First-principles data

Task: estimate the r2SCAN+D4 result for Rb$_{2}$ZrF$_{6}$ [P$\bar{3}$m1].
Answer: theoretical VBM–CBM gap 7.62 eV